DFT (r2SCAN) run on YNiGa6 [P4/mmm] finished: λ at the reflectance dip = 630 nm, reflectivity at the dip wavelength = 57 %